Calculated properties

* NiFe₇ in Im3̄m, no. 229: r2SCAN D_calc 8.04 g/cc, signed distance to the hull of all other phases (positive above) 2 meV per atom, cohesive energy 4.71 eV per atom, D(EF) 0.30 per eV per atom
* NpCdO₄ in Cmmm, no. 65: r2SCAN D_calc 8.15 g/cc, signed distance to the hull of all other phases (positive above) -50 meV per atom, cohesive energy 5.28 eV per atom
* α-B₂O₃ in P3₁21, no. 152: r2SCAN D_calc 2.53 g/cc, signed distance to the hull of all other phases (positive above) -1885 meV per atom, cohesive energy 6.69 eV per atom; vs expt.: density 2.56 g/cm³ (B2O3-I (hexagonal)), cohesive energy 6.4718 eV per atom (hexagonal, 0 K)
* RuSb₃O₇ in C2, no. 5: r2SCAN D_calc 6.44 g/cc, signed distance to the hull of all other phases (positive above) 187 meV per atom, cohesive energy 4.28 eV per atom